r2SCAN meta-GGA gives L12 yttrium trialuminide (#221) (elements: metals) a lowest antisite pair formation energy of 3.49 eV. r²SCAN+rVV10 predicts that orthorhombic Ga36La37 (#71) has an E_f of -0.6 eV per atom. r²SCAN+rVV10 gives rhombohedral Cs6OTe (#166) a density of 3.52 g cm⁻³, a ΔE vs. competing phases of 40 meV atom⁻¹, an atomization energy per atom of 2.18 eV per atom and a DOS at EF of 0.35 per eV per atom. r²SCAN+U gives cubic AuCu24Dy4Na3O32 (#204) a shear modulus G of 51 GPa and a Young modulus of 139 GPa.